With LAK with a full core hole on r2SCAN geometries, we obtain for an O atom (neighbours Ga at 1.83 Å (which has 4 O), Ga at 1.86 Å (5 O), In at 2.13 Å (5 O)) in amorphous indium gallium zinc oxide with an atomic ratio of In:Ga:Zn = 1:2:1 (quenched, defect-free, sample ID 3, 1 eV broadening applied, energy calibrant: measured ZnO peak) (remark: not checked against measurements; a learned potential made the glass) an absolute height of the 1st of 2 peaks in the oxygen K-edge absorption spectrum of 1.11 Mb and an oxygen K-edge photoabsorption cross section at peak 2 of 2 of 1.02 Mb. Calculations on the gas-phase dissociative electron attachment e⁻ + Pt(MeCp)Me3 → Pt(MeCp)Me2 + CH3⁻ with ωB97M-V//ωB97X-D3(BJ) (remark: not checked against measurements) yield a minimum energy thermochemically required for the reaction at 0 K of 2.16 eV. Calculations on a regular Si-Si bond with added N near the interface of nitrided SiO2 on Si(001) (1.2 Å into the Si from interface 1) with r2SCAN (remark: one site in one model; the same calculation in HSE06 missed its lab check) yield a defect level (0/-1) above E_V of silicon of 0.19 eV. Calculations on Au_3 on clean Si(100)-p(2×2) with buckled dimers (lowest-energy 3D or upright configuration) with r2SCAN+rVV10 yield a shortest Au-Au internuclear distance in the cluster of 2.60 Å, a nearest-neighbour distance to surface Si of 2.28 Å, a net Bader charge of the cluster of -1.18 e, a total Hirshfeld spin moment of the cluster of 0.0 μB and a cluster–substrate binding energy excluding the relaxation of the detached cluster (positive = bound) of 5.93 eV. With r2SCAN+rVV10, we obtain for the reaction Si-O + H2 → Si-H + H-O of one molecule with one Si-O bond in amorphous SiO2 with one OH group to six Si (modelled as Si36O75H6) (at one 1.62 Å bond picked as typical, with the attacked Si bonded to 4 O, and the leaving O to 2 Si at an angle of 131° to the bond, in the product) (remark: the glass is a bond-switching model) a partial charge of the attacked silicon from Bader analysis of 3.12 e, a QTAIM charge of the leaving O atom of -1.50 e, a Bader charge of the molecule-derived attacking H of -0.65 e and an AIM charge on the hydrogen atom being transferred of 0.68 e. With LAK + Boltzmann transport with a constant mean free path, we obtain for LuNiGe (Pnma) (r2SCAN structure, axes b < a < c) (remark: not checked against measurements) an orbital contribution to the transverse MR ratio (3-axis avg., B·λ = 100 T·nm) of 2.1 %, an orbital contribution to the transverse MR ratio (3-axis avg., B·λ = 1000 T·nm) of 42 %, an ordinary (orbital) longitudinal magnetoresistance averaged over three axes at a field–mean-free-path product of 100 T nm of 1.3 % and an ordinary (orbital) longitudinal magnetoresistance averaged over three axes at a field–mean-free-path product of 1000 T nm of 22 %. With HSE06 (partly with r2SCAN force constants) + T-matrix and Boltzmann transport, we obtain for Al-site P (PAl) in B3 AlAs (charge state 0, defect concentration 1×10²⁰ cm⁻³, T = 300 K, within the RTA) (remark: the same calculation in r2SCAN missed its lab check; from a small supercell, whose images affect the defect strongly; the force constants are rough) an upper cutoff frequency for 50% of the cumulative phonon thermal conductivity of 2.9 THz and a phonon MFP at 50% thermal conductivity accumulation of 70 nm. Calculations on SiCl2 on Rh(211) with detailed balance with unit sticking on rev-vdW-DF2 (remark: this method missed its lab check on binding energies; some starts fell apart, so it may be short-lived) yield a log10 of the desorption rate constant in s⁻¹ at 200 °C of -23.4, a log10 of the desorption rate constant in s⁻¹ at 300 °C of -16.4 and a log10 of the desorption rate constant in s⁻¹ at 400 °C of -11.5.